First-principles data

compound, system, method, remark, O-Ti bond length (min) [Å], longest O–Ti bond length [Å], bond length between surface O and adsorbate Mo [Å]
(001)-oriented anatase TiO2 after surface hydroxylation (4.7 × 10¹⁴ terminal OH groups/cm²), "surface O atom (bonded to 2 Ti, and to Mo of the adsorbate; 0.9 Å below the adsorbate-free surface's top heavy atom) beside intact adsorbed MoF6, θ = 0.78 nm⁻²", r²SCAN+rVV10, "the real surface's full reconstruction is left out; at best metastable, as a reacted form is lower", 2.03, 2.14, 1.87